According to DFT-r2SCAN, trigonal AgLaO8S2 (P-3m1) has a ΔHf of -1.9 eV/atom. At the DFT-r2SCAN level, Y3Pt4Al7 (C2/m) shows a ΔHf of -1.1 eV/atom. At the DFT-r2SCAN level, hexagonal Ni2SbY (P6_3/mmc) shows a ΔHf of -0.6 eV/atom. According to DFT-r2SCAN, Sc8RhGa2 (C2/m) has a ΔHf of -0.5 eV/atom. According to DFT-r2SCAN, orthorhombic Ca2PdPt2 (Immm) has a ΔHf of -0.9 eV/atom. At the DFT-r2SCAN level, hexagonal Au9Ga13Sr4 (P-6m2) shows a ΔHf of -0.5 eV/atom. According to r2SCAN+rVV10, orthorhombic BeCs2S4Ti (Fddd) has a ΔHf of -1.5 eV/atom. According to r2SCAN+rVV10, monoclinic Br6InK2Rb3 (C2/m) has a ΔHf of -1.8 eV/atom. According to DFT-r2SCAN, Y4FeSb (C2/c) has a ΔHf of -0.4 eV/atom. According to DFT-r2SCAN, BaCaAg (Pmm2) has a ΔHf of -0.1 eV/atom. According to DFT-r2SCAN, PdPtAuIn (F-43m) has a ΔHf of -0.4 eV/atom. According to DFT-r2SCAN, cubic Li3Pa4S12Tl (Im-3) has a ΔHf of -1.6 eV/atom. According to r2SCAN+rVV10, triclinic I4LiO12Pd (P-1) has a ΔHf of -0.5 eV/atom. At the DFT-r2SCAN level, tetragonal Pt2Sc (I4_1/amd) shows a ΔHf of -1.2 eV/atom. According to DFT-r2SCAN, orthorhombic CaPd2Zn3 (Cmcm) has a ΔHf of -0.5 eV/atom. At the r2SCAN+U level, orthorhombic F5MnV (Immm) shows a ΔHf of -3.1 eV/atom. At the DFT-r2SCAN level, ScTiCo2Sb2 (Pmn21) shows a ΔHf of -0.6 eV/atom. According to r2SCAN+rVV10, monoclinic ordered CsNaPSe3 (C2/m) has a ΔHf of -0.9 eV/atom. According to r2SCAN+rVV10, tetragonal AsO10V3 (P-4m2) has a ΔHf of -2.2 eV/atom. At the DFT-r2SCAN level, Sc2FeCo5B2 (P4/mbm) shows a ΔHf of -0.4 eV/atom. According to DFT-r2SCAN, monoclinic ordered Rb0.2K0.8H (C2/m) has a ΔHf of -0.3 eV/atom. At the r2SCAN+rVV10 level, orthorhombic Br5In2LiMg (Cmc2_1) shows a ΔHf of -1.3 eV/atom. At the r2SCAN+rVV10 level, K3SnTe3 (P21/c) shows a ΔHf of -1.0 eV/atom. At the DFT-r2SCAN level, tetragonal MgRh4Zn8 (I4/mmm) shows a ΔHf of -0.4 eV/atom. At the DFT-r2SCAN level, orthorhombic Si2SrY (Amm2) shows a ΔHf of -0.6 eV/atom. At the DFT-r2SCAN level, orthorhombic BaMg5Sn2 (Immm) shows a ΔHf of -0.3 eV/atom. At the r2SCAN+rVV10 level, monoclinic Br8H2NaOs (C2/m) shows a ΔHf of -0.5 eV/atom. At the DFT-r2SCAN level, LaMgPd2 (Pmmn) shows a ΔHf of -0.7 eV/atom. According to r2SCAN+rVV10, rhombohedral I3S24Sb (R3m) has a ΔHf of 0.0 eV/atom. According to DFT-r2SCAN, tetragonal GaNbY (P4/nmm) has a ΔHf of -0.5 eV/atom. At the r2SCAN+U+rVV10 level, CrO(OH) (R3m) shows a ΔHf of -1.9 eV/atom. Measurements on Cr2O3(H2O) (phase not stated) find a formation enthalpy of -360 kcal/mol (298 K). According to r2SCAN+U, NaPuF4 (P4/mmm) has a ΔHf of -3.8 eV/atom.